{"compound": "amorphous In-Ga-Zn-O (In:Ga:Zn = 4:2:3)", "system": "Ga atom (bonded to 4 O; 3.22 Å from the defect) at interstitial H (charge -1; as a hydroxyl; nearest metals Zn at 2.3 Å, Ga at 2.5 Å, Zn at 2.6 Å, In at 2.8 Å and Zn at 2.9 Å)", "method": "r2SCAN", "remark": "not checked against measurements; a learned potential made the glass; it may ionize in a larger cell; metals trap two of the electrons, and in HSE06 such forms are almost never as stable as charge +1; includes a lasting rearrangement of the glass; without the cell's charged background, about 0.2 eV higher per unit of positive charge; with the core hole its sign may differ", "Ga 1s binding energy shift in the initial-state approximation, relative to the Ga mean in the pristine film [eV]": -0.26, "ΔE_B(Ga 1s, initial state) with respect to the same site in the defect-free cell [eV]": 0.10}
{"compound": "amorphous In-Ga oxide (In:Ga = 3:1)", "system": "Ga atom (bonded to 4 O; 3.11 Å from the defect) at an O vacancy (charge 0; the missing O was bonded to 3 In and 1 Ga; nearest metals In at 1.9 Å, In at 2.2 Å, In at 2.5 Å, Ga at 3.1 Å and Ga at 3.5 Å)", "method": "r2SCAN", "remark": "not checked against measurements; a learned potential made the glass; it may ionize in a larger cell; includes a lasting rearrangement of the glass; with the core hole its sign may differ", "Ga 1s binding energy shift in the initial-state approximation, relative to the Ga mean in the pristine film [eV]": 0.16, "ΔE_B(Ga 1s, initial state) with respect to the same site in the defect-free cell [eV]": 0.12}
{"compound": "amorphous Ga2O3", "system": "Ga atom (bonded to 5 O; 3.22 Å from the defect) at an O vacancy (charge +2; the missing O was bonded to 3 Ga; nearest metals Ga at 2.6 Å, Ga at 2.8 Å, Ga at 2.8 Å, Ga at 3.0 Å and Ga at 3.2 Å)", "method": "r2SCAN", "remark": "not checked against measurements; a learned potential made the glass; without the cell's charged background, about 0.2 eV higher per unit of positive charge; with the core hole its sign may differ", "Ga 1s binding energy shift in the initial-state approximation, relative to the Ga mean in the pristine film [eV]": 0.58, "ΔE_B(Ga 1s, initial state) with respect to the same site in the defect-free cell [eV]": 0.40}
{"compound": "gallium zinc oxide (amorphous, 5 Ga per 1 Zn)", "system": "Ga atom (bonded to 4 O and 1 H; to 4 O without the defect; 1.72 Å from the defect) at interstitial H (charge -1; as H on metal; nearest metals Zn at 1.7 Å, Ga at 1.7 Å, Zn at 3.1 Å, Ga at 3.2 Å and Zn at 3.2 Å)", "method": "r2SCAN", "remark": "not checked against measurements; a learned potential made the glass; usually not the lowest form at this charge; includes a lasting rearrangement of the glass; without the cell's charged background, about 0.2 eV higher per unit of positive charge; with the core hole its sign may differ", "Ga 1s binding energy shift in the initial-state approximation, relative to the Ga mean in the pristine film [eV]": -0.02, "ΔE_B(Ga 1s, initial state) with respect to the same site in the defect-free cell [eV]": -0.11}
{"compound": "amorphous In-Ga oxide (In:Ga = 1:2)", "system": "Ga atom (bonded to 5 O; 3.95 Å from the defect) at an O vacancy (charge 0; the missing O was bonded to 2 In and 2 Ga; nearest metals Ga at 1.5 Å, In at 1.9 Å, In at 2.3 Å, Ga at 2.5 Å and Ga at 3.4 Å)", "method": "r2SCAN", "remark": "not checked against measurements; a learned potential made the glass; with the core hole its sign may differ", "Ga 1s binding energy shift in the initial-state approximation, relative to the Ga mean in the pristine film [eV]": -0.15, "ΔE_B(Ga 1s, initial state) with respect to the same site in the defect-free cell [eV]": -0.06}
{"compound": "gallium zinc oxide (amorphous, 1 Ga per 5 Zn)", "system": "Ga atom (bonded to 4 O; 3.09 Å from the defect) at an O vacancy (charge +2; the missing O was bonded to 1 Ga and 2 Zn; nearest metals Zn at 2.3 Å, Zn at 2.6 Å, Zn at 2.7 Å, Zn at 2.7 Å and Ga at 3.1 Å)", "method": "r2SCAN", "remark": "not checked against measurements; a learned potential made the glass; includes a lasting rearrangement of the glass; without the cell's charged background, about 0.2 eV higher per unit of positive charge; with the core hole its sign may differ", "Ga 1s binding energy shift in the initial-state approximation, relative to the Ga mean in the pristine film [eV]": 0.67, "ΔE_B(Ga 1s, initial state) with respect to the same site in the defect-free cell [eV]": 0.88}
{"compound": "amorphous In-Ga-Zn oxide (In:Ga:Zn = 2:1:1)", "system": "Ga atom (bonded to 4 O; 3.25 Å from the defect) at an O vacancy holding one H (charge -1; as H on metal; the missing O was bonded to 1 Ga and 2 Zn; nearest metals Zn at 1.6 Å, Ga at 1.6 Å, Zn at 2.2 Å, Zn at 2.6 Å and In at 3.3 Å)", "method": "r2SCAN", "remark": "not checked against measurements; a learned potential made the glass; the structure isn't a minimum in HSE06; it may ionize in a larger cell; metals trap two of the electrons, and in HSE06 such forms are almost never as stable as charge +1; without the cell's charged background, about 0.2 eV higher per unit of positive charge; with the core hole its sign may differ", "Ga 1s binding energy shift in the initial-state approximation, relative to the Ga mean in the pristine film [eV]": -0.18, "ΔE_B(Ga 1s, initial state) with respect to the same site in the defect-free cell [eV]": 0.06}
{"compound": "amorphous In-Ga-Zn oxide (In:Ga:Zn = 5:1:6)", "system": "Ga atom (bonded to 4 O; 3.30 Å from the defect) at interstitial H (charge -1; as a hydroxyl; nearest metals Zn at 2.4 Å, Zn at 2.5 Å, In at 2.6 Å, In at 2.6 Å and In at 3.1 Å)", "method": "r2SCAN", "remark": "not checked against measurements; a learned potential made the glass; it may ionize in a larger cell; metals trap two of the electrons, and in HSE06 such forms are almost never as stable as charge +1; includes a lasting rearrangement of the glass; without the cell's charged background, about 0.2 eV higher per unit of positive charge; with the core hole its sign may differ", "Ga 1s binding energy shift in the initial-state approximation, relative to the Ga mean in the pristine film [eV]": 0.07, "ΔE_B(Ga 1s, initial state) with respect to the same site in the defect-free cell [eV]": 0.03}